r2SCAN with HSE06 band edges predicts that O vacancy in La2TiO5 in Pnma (site 4c at 0.26 0.25 0.38, in the growth that favours it most) (remark: further charges may be stable) has a formation energy at the VBM for charge state +2 of -7.50 eV, a formation energy at the VBM for charge state +1 of -3.46 eV and a formation energy at the VBM for charge state 0 of 0.59 eV.